compound  symmetry  method  enthalpy of formation [eV atom⁻¹]
Nb2Se3  P21/m  r2SCAN meta-GGA  -1.00